PBE gives kesterite Ag₂ZnSiSe₄ a CBM effective mass of 0.10 m₀.
PBE gives TiO₂(B) (uniaxial strain ε = +1% along [010]) (remark: doubtful) a CBM effective mass of 2.14 m₀. In experiments on unstrained TiO2 (anatase, I41/amd), the electron mass is 1 m_e (smallest effective mass, slightly oxygen-deficient).